crystal  symmetry  system  method  remark  result  expt.
SnGe15Si8  P-42m  (102) surface  r2SCAN meta-GGA  may be polar  surface energy 1.3 J/m²  -
O4 Ta1 V1(100) surface  I41md, No. 109  -  r²SCAN+rVV10  -  ionization energy 5.2 eV  -
stannite Cu2HgSiTe4  I-42m  (001) surface  r2SCAN meta-GGA  may be polar  surface energy 0.8 J/m²  -
Ba1 Ni4 Sr3  P3m1, No. 156  -  r2SCAN meta-GGA  -  shear modulus G 10 GPa; Young modulus 27 GPa  -
Si4 Y3 Zn4  Immm, No. 71  -  r2SCAN meta-GGA  -  incompressibility 95 GPa  -
ε-TiO  -  -  r²SCAN+U  -  D_calc 5.06 g/cm3; E_compound − E_competing phases 13 meV per atom; DOS(EF) 0.10 per eV per atom  TiO (NaCl structure, Fm-3m): density 4.93 g/cm³ (about 16% of lattice sites vacant)
Nb1 O3 Ti1(10-11) surface  R-3, No. 148  -  r2SCAN meta-GGA  -  workfunction 3.3 eV  -
Au1 B1 Ca1 F10  P3, No. 143  -  HSE06 hybrid DFT  -  calculated Eg 4.5 eV  -
Lu5Pt9ZnSn4  I-4  -  r2SCAN meta-GGA  -  magnetic moment per atom 0.0 Bohr magnetons per atom  -
In1 S1  I4/mmm, No. 139  -  r²SCAN+rVV10  -  E_form -0.7 eV per atom  In1 S1 (Pnnm): formation enthalpy -33 kcal/mol, or -0.716 eV/atom (298 K)
As3 Bi1 Ca4 Sr12 Te10(001) surface  Pm, No. 6  -  r²SCAN+rVV10  -  surface energy 0.6 J/m²  -
Au2 Hf1 Mg1 O4  Pbcn, No. 60  nitrogen atom occupying an oxygen lattice site  r²SCAN, against HSE06's band edges  -  depth of the deepest CTL from the closest band edge 0.36 eV; dopant acceptor ionisation energy from the valence-band edge 0.36 eV  -